Simulation summary

trigonal HfSnS<sub>4</sub> (P-3m1), 2/2 SL
functional: r2SCAN+D3(BJ)
volume per atom: 22.7 Å³/atom

monoclinic Rb<sub>2</sub>AuCuSe<sub>2</sub> (C2/m), uniaxial strain ε = +1% along [001]
functional: r2SCAN+D3(BJ)-ATM+SOC
volume per atom: 33.4 Å³/atom